First-principles data

According to r2SCAN, an O atom (of a hydroxyl; neighbours Ga at 1.92 Å (which has 5 O), Zn at 2.09 Å (4 O), Zn at 2.13 Å (4 O); H at 0.979 Å; 0.98 Å from the defect) at interstitial H (charge +1; as a hydroxyl; nearest metals Zn at 2.4 Å, Zn at 2.4 Å, Zn at 2.4 Å, Ga at 2.4 Å and In at 2.7 Å) in a-InGaZnO4 at a low density of 5.53 g/cm³ (remark: not checked against measurements; a learned potential made the glass; without the cell's charged background, about 0.2 eV higher per unit of positive charge; with the core hole its sign may differ) has a ΔEB(O 1s, initial state) with respect to the pristine-film O average of 1.08 eV and an O 1s binding energy shift without final-state effects, relative to the same atom in the absence of the defect of 1.56 eV.